| Crystal | Space group | Case | Functional | Result |
|---|---|---|---|---|
| Hf3Rh3SiGe2 | P-6 | - | PET-MAD-S 1.6 (machine-learned potential) | volume 16 A^3/atom |
| ZrSi2 | - | film with its surfaces parallel to the (110) planes, ~7 Å thick, outermost Zr replaced by Ta | DFT (r2SCAN) | near-Fermi-level density of states (DOS, window half-width ≈ 0.2 eV) 0.516 states/eV per atom |